Task: estimate the r²SCAN+rVV10 result for CaGeO3 with the ilmenite structure (no external stress) (remark: not checked against measurements; the ilmenite-type cell's phonons weren't tested).
Answer: excess energy over the perovskite form 154.0 meV per formula unit

Task: estimate the r²SCAN+rVV10 result for RbTaO3 crystallized as a defect pyrochlore (no external stress) (remark: not checked against measurements; the defect-pyrochlore cell's phonons weren't tested).
Answer: excess energy over the perovskite form 26.6 meV per formula unit

Task: estimate the r²SCAN+rVV10 result for ilmenite-type NdScO3 (stress-free) (remark: not checked against measurements; the ilmenite-type cell's phonons weren't tested).
Answer: excess energy over the perovskite form 661.4 meV per formula unit

Task: estimate the LDA result for BiScO3 crystallized as a defect pyrochlore (no external stress) (remark: not checked against measurements; the defect-pyrochlore cell is partly reconstructed; the defect-pyrochlore cell's phonons weren't tested).
Answer: excess energy over the perovskite form 621.0 meV per formula unit

Q: What does HSE06 on r²SCAN+rVV10 geometries give for PrAlO3 (hexagonal, 4H polytype) (no external stress) (remark: not checked against measurements; the 4H hexagonal cell's phonons weren't tested)?
A: The excess energy over the perovskite form is 445.9 meV per formula unit.

Task: estimate the r²SCAN+rVV10 result for CaTiO3 crystallized as a defect pyrochlore (no external stress) (remark: not checked against measurements; the defect-pyrochlore cell's phonons weren't tested).
Answer: excess energy over the perovskite form 1991.7 meV per formula unit

Q: What does LDA give for ilmenite-type YAlO3 (stress-free) (remark: not checked against measurements; the ilmenite-type cell's phonons weren't tested)?
A: The excess energy over the perovskite form is 981.7 meV per formula unit.

Task: estimate the HSE06 on r²SCAN+rVV10 geometries result for defect-pyrochlore PbTiO3 (stress-free) (remark: not checked against measurements; functionals give different forms of the perovskite cell; the defect-pyrochlore cell's phonons weren't tested).
Answer: excess energy over the perovskite form 325.4 meV per formula unit

Q: What does r²SCAN+rVV10 give for NdInO3 with the ilmenite structure (no external stress) (remark: not checked against measurements; the ilmenite-type cell's phonons weren't tested)?
A: The excess energy over the perovskite form is 488.5 meV per formula unit.

Task: estimate the LDA result for NdLuO3 (hexagonal, 4H polytype) (no external stress) (remark: not checked against measurements; the 4H hexagonal cell is probably only metastable; the 4H hexagonal cell is partly reconstructed; the 4H hexagonal cell's phonons weren't tested).
Answer: excess energy over the perovskite form 679.8 meV per formula unit

Q: What does HSE06 on r²SCAN+rVV10 geometries give for NdGaO3 (hexagonal, 4H polytype) (no external stress) (remark: not checked against measurements; the 4H hexagonal cell's phonons weren't tested)?
A: The excess energy over the perovskite form is 518.6 meV per formula unit.

Q: What does r²SCAN+rVV10 give for LaGaO3 with the ilmenite structure (no external stress) (remark: not checked against measurements; the ilmenite-type cell is probably only metastable; the ilmenite-type cell's phonons weren't tested)?
A: The excess energy over the perovskite form is 1197.1 meV per formula unit.

Task: estimate the LDA result for BaSnO3 with the ilmenite structure (no external stress) (remark: not checked against measurements; the ilmenite-type cell's phonons weren't tested).
Answer: excess energy over the perovskite form 556.6 meV per formula unit

Task: estimate the LDA result for ilmenite-type LaScO3 (stress-free) (remark: not checked against measurements; the ilmenite-type cell's phonons weren't tested).
Answer: excess energy over the perovskite form 739.2 meV per formula unit

Task: estimate the PBEsol result for NaTaO3 crystallized as a defect pyrochlore (no external stress) (remark: not checked against measurements; the defect-pyrochlore cell's phonons weren't tested).
Answer: excess energy over the perovskite form 488.7 meV per formula unit

Q: What does HSE06 on r²SCAN+rVV10 geometries give for LaInO3 (hexagonal, 4H polytype) (no external stress) (remark: not checked against measurements; the 4H hexagonal cell is probably only metastable; the 4H hexagonal cell's phonons weren't tested)?
A: The excess energy over the perovskite form is 481.8 meV per formula unit.